Simulation summary

strained cells' stresses (r2SCAN) run on BaMgO2 in P3121 finished: longitudinal modulus, as AMSET was given it = 143 GPa
r2SCAN+U+rVV10 run on Ca2Ti3O8 in C2/m finished: shear modulus = 60 GPa, Young's modulus = 159 GPa